Calculated properties

AlInBi4Se8 [P2/m], +2% uniaxial strain along [100] by CHGNet 0.3.0 (machine-learned potential) -> E_strained − E_unstrained 0.669 meV atom⁻¹, uniaxial normal stress (compression negative) 0.391 GPa
rhombohedral AlInSb₂ [R3m], biaxially strained by +2% in the (0001) plane by rev-vdW-DF2 -> E_strained − E_unstrained 7.229 meV atom⁻¹, mean in-plane stress σ_∥ (positive = tensile) 1.675 GPa
trigonal Cu₂GeS₄Sr [P3₂21], [11-20] axis strained uniaxially by +3% by GGA-PBEsol -> E_strained − E_unstrained 4.110 meV atom⁻¹, uniaxial normal stress (compression negative) 2.366 GPa
tetragonal Co₄PSi₃Y₂ [P4mm], [110] axis strained uniaxially by +1% by PET-OMat-S (machine-learned potential) -> E_strained − E_unstrained 0.967 meV atom⁻¹, uniaxial normal stress (compression negative) 2.074 GPa
CaCu5-type Co₅Y, [11-20], [1-100] shear strain component = +2.25% by PET-OMat-S (machine-learned potential) -> E_strained − E_unstrained 1.007 meV atom⁻¹, shear component of the stress tensor 1.030 GPa
monoclinic As₃GaIn₃P [Cm], biaxially strained by -1% in the (001) plane by GGA-PBEsol -> E_strained − E_unstrained 1.846 meV atom⁻¹, mean in-plane stress σ_∥ (positive = tensile) -1.041 GPa
high-temperature hexagonal Al₂BaO₄, biaxially strained by +2.4% in the (0001) plane by GGA-PBEsol -> E_strained − E_unstrained 9.260 meV atom⁻¹, mean in-plane stress σ_∥ (positive = tensile) 4.114 GPa
Li2SiO3 [Cmc21], +3.6% uniaxial strain along [010] by GGA-PBEsol -> E_strained − E_unstrained 3.907 meV atom⁻¹, uniaxial normal stress (compression negative) 3.837 GPa
hexagonal FTeY [P6₃/mmc], [11-20] axis strained uniaxially by +3.6% by r²SCAN -> E_strained − E_unstrained 6.961 meV atom⁻¹, uniaxial normal stress (compression negative) 2.532 GPa
A15 Cr₃Pt, +2.25% biaxial (111) strain at constant perpendicular cell length by PET-OMat-S (machine-learned potential) -> E_strained − E_unstrained 10.57 meV atom⁻¹, mean in-plane stress σ_∥ (positive = tensile) 5.460 GPa
Cd5SSeTe3 [Cm], +1.5% biaxial strain in the (001) plane by r²SCAN -> E_strained − E_unstrained 1.774 meV atom⁻¹, mean in-plane stress σ_∥ (positive = tensile) 0.661 GPa
monoclinic GeSi₅ [P2/c], biaxially strained by +1% in the (001) plane by Tersoff (force field) -> E_strained − E_unstrained 1.822 meV atom⁻¹, mean in-plane stress σ_∥ (positive = tensile) 1.414 GPa
monoclinic As₂Ta [C2/m], +2% biaxial (001) strain at constant perpendicular cell length by MS-B86bl -> E_strained − E_unstrained 14.63 meV atom⁻¹, mean in-plane stress σ_∥ (positive = tensile) 6.363 GPa
orthorhombic Al₂Fe₃ [Fdd2], -2.4% biaxial (010) strain at constant perpendicular cell length by MEAM (force field) -> E_strained − E_unstrained 15.07 meV atom⁻¹, mean in-plane stress σ_∥ (positive = tensile) -8.457 GPa
monoclinic Ba₂LaNbO₆ [C2/m], [010] axis strained uniaxially by -3% by PET-MAD-S 1.6 (machine-learned potential) -> E_strained − E_unstrained 6.482 meV atom⁻¹, uniaxial normal stress (compression negative) -4.311 GPa
monoclinic B₃Ga₂N₅ [Cm], biaxially strained by +0.75% in the (010) plane by r²SCAN -> E_strained − E_unstrained 1.818 meV atom⁻¹, mean in-plane stress σ_∥ (positive = tensile) 5.275 GPa
kyanite (Al2SiO5) [P-1], -0.8% uniaxial strain along [100] by rigid-ion Morse (force field) -> E_strained − E_unstrained 0.569 meV atom⁻¹, uniaxial normal stress (compression negative) -2.530 GPa
tetragonal Co₄Ge₂LaSc₃Si₂ [I4mm], -3% biaxial (001) strain at constant perpendicular cell length by SevenNet-0 (machine-learned potential) -> E_strained − E_unstrained 16.73 meV atom⁻¹, mean in-plane stress σ_∥ (positive = tensile) -5.506 GPa
trigonal As₂Sc₃Se [P-3m1], [11-20] axis strained uniaxially by +1.5% by PET-OMat-S (machine-learned potential) -> E_strained − E_unstrained 1.575 meV atom⁻¹, uniaxial normal stress (compression negative) 1.649 GPa
tetragonal Nb₅Si₃ [I4/mcm], biaxially strained by -1.2% in the (110) plane by MACE-MPA-0 (machine-learned potential) -> E_strained − E_unstrained 6.556 meV atom⁻¹, mean in-plane stress σ_∥ (positive = tensile) -5.516 GPa
tetragonal AlGa₆La [P4/mmm], [110] axis strained uniaxially by +2% by PET-OMat-S (machine-learned potential) -> E_strained − E_unstrained 0.675 meV atom⁻¹, uniaxial normal stress (compression negative) 0.506 GPa
monoclinic Ta₅W₂ [C2/m], -1.5% biaxial (001) strain at constant perpendicular cell length by EAM (force field) -> E_strained − E_unstrained 12.19 meV atom⁻¹, mean in-plane stress σ_∥ (positive = tensile) -7.765 GPa
rhombohedral Pb₇S₃Se₃Te [R3m], biaxially strained by +1% in the (0001) plane by GGA-PBEsol -> E_strained − E_unstrained 1.246 meV atom⁻¹, mean in-plane stress σ_∥ (positive = tensile) 0.735 GPa
rhombohedral Br₆OsTl [R-3m], [11-20] axis strained uniaxially by +0.75% by SevenNet-0 (machine-learned potential) -> E_strained − E_unstrained 0.023 meV atom⁻¹, uniaxial normal stress (compression negative) 0.028 GPa
rhombohedral CuInO₆Si₂ [R3], biaxially strained by +1% in the (0001) plane by r²SCAN -> E_strained − E_unstrained 2.694 meV atom⁻¹, mean in-plane stress σ_∥ (positive = tensile) 4.699 GPa
TiSeS4 [P2/m], -2.4% biaxial strain in the (100) plane by DFT-LDA (remark: doubtful: it relaxed to a cell whose proportions differ from the given one's by over 8%) -> E_strained − E_unstrained 12.00 meV atom⁻¹, mean in-plane stress σ_∥ (positive = tensile) -4.414 GPa
Al₂C₃Ti₅ MAX phase, ε = +2% along [11-20], all other strain components zero by PET-OMAD-S (machine-learned potential) -> E_strained − E_unstrained 4.612 meV atom⁻¹, uniaxial normal stress (compression negative) 5.598 GPa
alpha2-AlTi₃, biaxially strained by +2.4% in the (10-10) plane by GGA-PBEsol -> E_strained − E_unstrained 12.58 meV atom⁻¹, mean in-plane stress σ_∥ (positive = tensile) 5.160 GPa
trigonal AgInTe₂ [P3m1], biaxially strained by -1.6% in the (0001) plane by MACE-MPA-0 (machine-learned potential) -> E_strained − E_unstrained 3.510 meV atom⁻¹, mean in-plane stress σ_∥ (positive = tensile) -1.022 GPa
Pt, [001] axis strained uniaxially by -1.2% by PET-MAD-S 1.6 (machine-learned potential) -> E_strained − E_unstrained 0.274 meV atom⁻¹, uniaxial normal stress (compression negative) -0.503 GPa
wurtzite AsGa [P6₃mc], +3% biaxial (11-20) strain at constant perpendicular cell length by GFN1-xTB (tight binding) -> E_strained − E_unstrained 16.98 meV atom⁻¹, mean in-plane stress σ_∥ (positive = tensile) 3.523 GPa
monoclinic CoCu₁₁ [C2/m], biaxially strained by +4.5% in the (010) plane by MEAM (force field) -> E_strained − E_unstrained 35.02 meV atom⁻¹, mean in-plane stress σ_∥ (positive = tensile) 10.01 GPa